(10-10) MgCuP surface (#189), 5.4 Å thin film | BEEF-vdW | work function: 3.84 eV
(110) Ti3IrCo2 surface (#123), 8.3 Å thin film | DFT-PBEsol | work function: 4.28 eV